Q: What does DFT-HSE06 give for NiPtFe₃Mn (No. 25) (under 2.5 GPa pressure)?
A: The magnetic moment is 2.41 μB per atom.

Q: What does mBEEF give for Ni₃Pd₃Fe₂ (No. 47) ((001) biaxial strain, ε = -3%)?
A: The magnetic moment is 1.24 μB per atom.

Q: What does DFT-r2SCAN give for Sr2FeAsO6 (I4/m) (spins alternating (001) planes)?
A: The magnetic moment is 0.00 μB per atom.

Q: What does v2-sregTM give for Ba2PdNiSb2 (P-6m2) (+2.4% biaxial strain in the (0001) plane)?
A: The magnetic moment is 0.08 μB per atom.

Q: What does r2SCAN+rVV10 give for Ni₂PtCo₃Fe₂ (No. 25)?
A: The magnetic moment is 1.66 μB per atom.

Task: estimate the DFT-PBEsol result for TiCo2Sn (P4/mmm) (+0.5% biaxial strain in the (001) plane).
Answer: magnetic moment 0.36 μB per atom
Experimentally, unstrained TiCo2Sn (phase not stated) has a saturation moment per atom of 0.492 μB (5 K, SQUID magnetometry).

Q: What does GAM give for PtCo₄Nb (No. 216) ((001) in-plane biaxial strain of +3%, no out-of-plane cell relaxation)?
A: The magnetic moment is 1.10 μB per atom.

Task: estimate the DFT-HSE06 result for IrIn2BiO8 (Cmmm) (-0.8% biaxial strain in the (001) plane).
Answer: magnetic moment 0.17 μB per atom

Task: estimate the rev-vdW-DF2 result for Cr₂Se₂ClI (No. 25).
Answer: magnetic moment 1.00 μB per atom

Task: estimate the DFT-HSE06 result for manganese disulfide (No. 186) ((0001) in-plane biaxial strain of -3.6%, no out-of-plane cell relaxation).
Answer: magnetic moment 1.00 μB per atom

Q: What does DFT-r2SCAN give for Pt₂V₂S₆TeSe (No. 1) (opposite spins on successive (001) layers)?
A: The magnetic moment is 0.00 μB per atom.

Task: estimate the DFT-PBEsol result for BiFe₅Se₄ (No. 71) (remark: not the ground state; doubtful: it relaxed to a cell whose proportions differ from the given one's by over 8%).
Answer: magnetic moment 1.30 μB per atom